PBE predicts that a neutral carbon vacancy defect (v_C) (next to 3 Si and 1 W) in WSiC2 (space group P6_3mc) (32-atom cell, from the pure elements) has a formation energy of 1.4 eV. MACE-MPA-0 (machine-learned potential) gives a neutral aluminum vacancy defect (v_Al) (site 2 of 3) in Al5As4Sb (space group I-4m2) (30-atom cell, from the pure elements) a formation energy of 3.3 eV. PBEsol gives a neutral iridium vacancy defect (v_Ir) in LiIrAl2 (space group Fm-3m) (32-atom cell, from the pure elements) a formation energy of 3.2 eV. PBEsol gives a neutral Zr-on-Hf antisite in HfZrGeSiO8 (space group I-4) (48-atom cell, from the pure elements) (remark: doubtful) a formation energy of 0.3 eV. PBEsol gives a neutral carbon vacancy defect (v_C) (site 2 of 3) in Si2CGe (space group Cm) (36-atom cell, from the pure elements) (remark: doubtful) a formation energy of 0.2 eV. LDA predicts that a neutral aluminum-on-antimony antisite (Al_Sb) in Al2PSb (space group P-4m2) (32-atom cell, from the pure elements) (remark: doubtful: it includes the strain energy of another functional's geometry) has a formation energy of 2.6 eV. LDA gives a neutral tin vacancy defect (v_Sn) in SnBiSbTe4 (space group R3m) (28-atom cell, from the pure elements) (remark: doubtful: it includes the strain energy of another functional's geometry) a formation energy of 1.6 eV. optB88-vdW predicts that a neutral silicon vacancy defect (v_Si) (site 4 of 5) in SnGeCSi5 (space group P1) (32-atom cell, from the pure elements) (remark: doubtful: it includes the strain energy of another functional's geometry) has a formation energy of 0.0 eV. AM05 predicts that a neutral Zr-on-Rh antisite in Zr2Rh (space group I4/mcm) (24-atom cell, Rh-rich) (remark: doubtful: it includes the strain energy of another functional's geometry) has a formation energy of 3.4 eV. LAK gives a neutral Te interstitial in BiSb3Se2Te4 (space group Cm) (30-atom cell, from the pure elements) (remark: doubtful: it includes the strain energy of another functional's geometry) a formation energy of 3.5 eV. optB88-vdW gives a neutral germanium vacancy defect (v_Ge) in GeS (space group R3m) (32-atom cell, S-rich) (remark: doubtful: it includes the strain energy of another functional's geometry) a formation energy of -0.2 eV. PBE predicts that a neutral tellurium vacancy defect (v_Te) in a sheet of MoSTe (36-atom cell, from the pure elements) (remark: doubtful) has a formation energy of 1.6 eV. PBEsol predicts that neutral interstitial hydrogen (H_i) in Mg2SSe (space group R3m) (32-atom cell, from the pure elements) has a formation energy of 2.0 eV. PBE predicts that a neutral gallium interstitial (Ga_i) in Ga2AsBi (space group C222) (under -1.5% of biaxial strain in the (110) plane (on the ordered crystal's own axes), 32-atom cell, from the pure elements) (remark: doubtful) has a formation energy of 1.1 eV. rev-vdW-DF2 gives a neutral selenium vacancy defect (v_Se) in Sn2GeSe6 (space group P-31m) (27-atom cell, from the pure elements) (remark: doubtful) a formation energy of 0.6 eV. LDA predicts that a neutral selenium interstitial (Se_i) in Sc2ZrAs2Se2 (space group Pmmm) (28-atom cell, from the pure elements) has a formation energy of -0.1 eV. PBE predicts that a neutral tellurium-on-mercury antisite (Te_Hg) in Hg2STe (space group P-4m2) (under -0.5% of biaxial strain in the (001) plane, 32-atom cell, from the pure elements) has a formation energy of 1.6 eV. PBEsol predicts that neutral interstitial xenon (Xe_i) in GeSi7 (space group P3m1) (32-atom cell, Ge-rich) has a formation energy of 6.7 eV. PBEsol gives a neutral carbon-on-silicon antisite (C_Si) (site 3 of 4) in TaSi4C5 (space group P3m1) (40-atom cell, from the pure elements) a formation energy of 3.9 eV. MACE-MPA-0 (machine-learned potential) gives a neutral indium vacancy defect (v_In) in antiperovskite Y3InC (35-atom cell, from the pure elements) a formation energy of 3.1 eV. MS2 predicts that a neutral indium-on-aluminum antisite (In_Al) in InGa2AlP4 (space group Amm2) (32-atom cell, from the pure elements) (remark: doubtful: it includes the strain energy of another functional's geometry) has a formation energy of 1.1 eV. LDA predicts that a neutral Se-on-S antisite in W2SSe3 (space group P3m1) (24-atom cell, from the pure elements) (remark: doubtful: it includes the strain energy of another functional's geometry) has a formation energy of 0.7 eV. PBE gives a neutral Ba vacancy in BaHg (space group Pm-3m) (32-atom cell, Hg-rich) a formation energy of 0.6 eV. PBE gives a neutral iron vacancy defect (v_Fe) in NiFe (space group R-3m) (32-atom cell, Ni-rich) a formation energy of 1.7 eV. PBE+D3(BJ) gives a neutral gallium vacancy defect (v_Ga) (site 1 of 2) in InGa3N2As2 (space group Amm2) (32-atom cell, from the pure elements) (remark: doubtful: it includes the strain energy of another functional's geometry) a formation energy of 0.5 eV. PBE predicts that a neutral silicon vacancy defect (v_Si) in stishovite (SiO2) (under +1.2% of biaxial strain in the (001) plane, 24-atom cell, Si-rich) has a formation energy of 13.4 eV. PBE predicts that a neutral niobium interstitial (Nb_i) in NbP (space group I4_1md) (36-atom cell, P-rich) has a formation energy of 8.1 eV. r²SCAN predicts that a neutral F vacancy in rutile ZnF2 (space group P42/mnm) (24-atom cell, F-rich) has a formation energy of 5.9 eV. r²SCAN+D3(BJ)-ATM predicts that a neutral Al vacancy in wurtzite AlP (space group P63mc) (48-atom cell, P-rich) has a formation energy of 4.1 eV. PBEsol gives a neutral antimony-on-tellurium antisite (Sb_Te) in LaSbTe (space group P4/nmm) (24-atom cell, from the pure elements) a formation energy of 1.7 eV. optB88-vdW gives a neutral As vacancy (next to 3 Al and 1 In) in In2GaAl2As5 (space group Cm) (30-atom cell, from the pure elements) (remark: doubtful: it includes the strain energy of another functional's geometry) a formation energy of 3.1 eV. PW91 predicts that a neutral oxygen interstitial (O_i) in MgHfO3 (space group R3c) (40-atom cell, from the pure elements) (remark: doubtful: it includes the strain energy of another functional's geometry) has a formation energy of 1.7 eV.